First-principles data

LDA predicts that AgIn2PSe2 (space group I-4m2) has a formation enthalpy of -0.30 eV per atom.

HSE06 predicts that calcium pyroantimonate (space group C2/m) has a calculated smallest direct gap of 4.505 eV.

HSE06 predicts that HfAuCu4 (space group F-43m) (+1% biaxial strain in the (001) plane) (remark: without LO-TO splitting) has a highest Γ-point phonon frequency of 319 cm⁻¹.

B3PW91 predicts that Cs2Mg2PBi (space group P4mm) has a calculated smallest direct gap of 1.830 eV.